{"compound": "Mg₂AlTaO₆", "space_group": "P4/mmm", "method": "DFT (LDA)", "volume [Å³ per atom]": 10.9}
{"compound": "ZrPtS₄", "space_group": "P1̄", "method": "PBE+D3(BJ)", "calculated band gap [eV]": 0.92}
{"compound": "ordered MoS₀.₅Se₁.₅", "system": "nanosheet, -1.6% biaxial strain in its plane", "method": "DFT (LDA)", "hole mass (harmonic mean over directions) [m_e]": 0.735, "energy relative to the unstrained cell [meV/atom]": 7.635, "mean in-plane stress, positive in tension [N/m]": -2.637}
{"compound": "FeCo₃Ni₃Ge", "space_group": "P4mm", "system": "-1.2% uniaxial strain along [100]", "method": "PET-OMat-S (machine-learned potential)", "volume [Å³ per atom]": 11.1}
{"compound": "Sc₂AlGaN₄", "space_group": "P4/mmm", "method": "DFT-HSE06", "calculated smallest direct gap [eV]": 1.842}
{"compound": "RbPb₂PBr₂", "space_group": "P6̄m2", "system": "-2% biaxial strain in the (0001) plane", "method": "HSE06@PBE", "calculated band gap [eV]": 0.65}
{"compound": "TaNb₅N₆", "space_group": "P6̄m2", "method": "PET-OMAD-S (machine-learned potential)", "volume [Å³ per atom]": 10.7}
{"compound": "VC₂", "space_group": "P6/mmm", "system": "on the lattice of VB2", "method": "DFT-PBE", "mean distance to the nearest neighbour [Å]": 1.920, "mean distance from the C site to its 3 nearest neighbours [Å]": 1.730}
{"compound": "WReS₃Te", "space_group": "P3m1", "method": "LAK", "density of states within about 0.2 eV of the Fermi level [states/eV per atom]": 0.237, "spin polarisation near the Fermi level [%]": 75.00, "largest spin moment on one atom [μB]": 1.019}
{"compound": "Hf₂Sn₂S₅Se₃", "space_group": "Pm", "method": "DFT-r2SCAN", "remark": "doubtful: the gap is so narrow that the bands may be crossed or inverted", "calculated smallest direct gap [eV]": 0.958}
{"compound": "Cd₄ZnHgTe₆", "space_group": "Pm", "method": "DFT-PBEsol", "mean electron effective mass [electron masses]": 0.04}
{"compound": "Mo₂ZrN₃", "space_group": "P6̄m2", "method": "PET-MAD-S 1.6 (machine-learned potential)", "remark": "without LO-TO splitting", "highest zone-center phonon frequency [cm⁻¹]": 635}
{"compound": "Sc2Co2N3Cl3", "space_group": "P-6m2", "method": "SevenNet-l3i5 (machine-learned potential)", "remark": "not the ground state", "bulk modulus [GPa]": 90}
{"compound": "Pt2NiCu3", "space_group": "P-3m1", "method": "EAM (force field)", "volume [Å³ per atom]": 12.5}
{"compound": "HfVMn", "space_group": "Imma", "system": "+1% uniaxial strain along [001]", "method": "DFT-PBE", "longest distance from Hf to its first shell of neighbours [Å]": 3.099, "mean transverse strain [%]": -0.356}
{"compound": "Li2ZrMoO6", "space_group": "R3", "system": "+1.5% shear strain between [11-20] and [0001]", "method": "PET-OMat-S (machine-learned potential)", "energy relative to the unstrained cell [meV/atom]": 0.390, "shear stress [GPa]": 0.812}
{"compound": "Sn₄Ge₃C", "space_group": "P4̄3m", "system": "-1.2% uniaxial strain along [111]", "method": "CHGNet 0.3.0 (machine-learned potential)", "volume [Å³ per atom]": 25.5}
{"compound": "EuNi₂Ge₂", "space_group": "I4/mmm", "system": "-1% uniaxial strain along [110]", "method": "DFT-PBE", "net magnetic moment [μB per atom]": 1.38}
{"compound": "Mg₅HgO₆", "space_group": "C2/m", "method": "PBE0@PBE", "calculated band gap [eV]": 3.29}
{"compound": "Pb3ICl5", "system": "sheet", "method": "DFT-PBEsol", "mean electron effective mass [electron masses]": 0.39}
{"compound": "KTlIn₂C₂", "space_group": "P6̄m2", "method": "PET-MAD-S 1.6 (machine-learned potential)", "remark": "without LO-TO splitting", "highest zone-center phonon frequency [cm⁻¹]": 505}
{"compound": "ordered Ta₀.₅Nb₀.₅O₂", "space_group": "P2₁/c", "system": "+2.4% biaxial strain in the (100) plane", "method": "SevenNet-l3i5 (machine-learned potential)", "energy relative to the unstrained cell [meV/atom]": 13.76, "mean in-plane stress, positive in tension [GPa]": 7.614}
{"compound": "Cd₃Pb", "space_group": "R3̄m", "method": "DFT-PBE", "density [g/cm³]": 8.847, "mean distance from the Pb site to its 12 nearest neighbours [Å]": 3.383}
{"compound": "Al5Co2MnPtNi", "space_group": "Pm", "method": "DFT-PBEsol", "remark": "doubtful", "lattice constant c [Å]": 6.573, "β of the conventional cell [°]": 91.47}